Simulation summary

TiW2Al5 (P4/mmm), +1% uniaxial strain along [110] by DFT (r2SCAN) → average transverse strain -0.238 %
In3Ga4P3Sb4 (No. 160), +0.75% axial strain in the [0001] direction by DFT (r2SCAN) → average transverse strain -0.166 %
PtTi4Al5 (No. 83), +1.2% axial strain in the [001] direction by DFT (r2SCAN) → average transverse strain -0.468 %
Sn2GePb (No. 122), +1.5% axial strain in the [001] direction by DFT (r2SCAN) → average transverse strain -0.490 %